First-principles data

We ran LDA on Hf2ZrNbO8 (#25) and found that its volume is 10 Å³/atom.
When ordered Hf0.5Ti0.5O2 (#119) is calculated with PBE, the volume is 13 Å³/atom.